DFT results

1. Cu4BrCl3 (space group No. 215): r2SCAN polycrystalline longitudinal sound velocity 3.868 km/s, polycrystalline transverse sound velocity 1.485 km/s, elastic Debye temperature θD 184.6 K
2. KPd2O3 (space group R-3m), Sr substituting for K, 1 in 8: r2SCAN net μ_spin per cell 1 Bohr magnetons, maximum local spin moment 0.194 Bohr magnetons
3. (110) zincblende aluminum phosphide surface (space group No. 216), 3.9 Å film: PBE valence band maximum below the vacuum level 5.89 eV
4. CdTaVO6 (space group Cm): optB88-vdW calculated band-gap energy 2.04 eV
5. rocksalt cesium chloride, S_Cl defect, 1 in 16: PW91 (remark: doubtful: it includes the strain energy of another functional's geometry) ΔE_sub 3.45 eV
6. (100) anti-Ruddlesden–Popper Ca4As2O surface, 6.7 Å film: r2SCAN+rVV10 surface energy γ 1.21 J/m²
7. (010) Nb3TaO8 surface (space group No. 65), 3.5 Å film: LDA (remark: doubtful: it includes the strain energy of another functional's geometry) surface energy γ 1.58 J/m²
8. Ga3AlAs2N2 (space group Pm): PBE (remark: doubtful: it includes the strain energy of another functional's geometry) Ga3AlN4–Ga3AlAs4 mixing energy (Pm endmembers as reference) 226.4 meV atom⁻¹
9. chalcopyrite MgSiN2 (space group I-42d), (110) surface, 11.4 Å film: HSE06@PBE valence band maximum below the vacuum level 6.24 eV
10. Nb2SSe3 (space group No. 187), neutral S_Se defect (site 1 of 3), 36-atom cell: PBE+D3(BJ) average outward breathing displacement of the defect's nearest neighbours -0.040 Å, displacement d_max of the most displaced host atom 0.041 Å
11. NiTeSe (space group P3m1): optB88-vdW average DOS within approximately ±0.4 eV of the Fermi level 0.473 states/eV per atom
12. KCuO (space group I4/mmm), neutral Cu interstitial, 36-atom cell: PW91 net μ_spin per cell 1 Bohr magnetons, maximum local spin moment 0.403 Bohr magnetons